Calculated properties

hexagonal SrCuAu (No. 194) was studied in r²SCAN, where its D_calc equals 8.12 g/cc, its E_coh equals 3.52 eV/atom and its electronic DOS g(E_F) equals 0.348 per eV per atom. Experiment gives FeNi2 (awaruite, Pm-3m) a density of 8.1 g/cm³ (natural mineral, specific gravity, minor Co, S and SiO2). Within r²SCAN, orthorhombic FeNi₂ (No. 71) is found to have a D_calc of 8.76 g/cc, an energy relative to the most stable decomposition products of 37 meV atom⁻¹, an E_coh of 4.74 eV/atom and an electronic DOS g(E_F) of 0.63 per eV per atom. Within r²SCAN, monoclinic Cu₁₁Au₇Si₂ (No. 8) is found to have a D_calc of 12.90 g/cc, an energy relative to the most stable decomposition products of 34 meV atom⁻¹, an E_coh of 3.83 eV/atom and an electronic DOS g(E_F) of 0.29 per eV per atom. Within r2SCAN+rVV10, monoclinic CsBiO₃ (No. 12) (spin polarisation off) is found to have a D_calc of 6.10 g/cc and an E_coh of 3.53 eV/atom.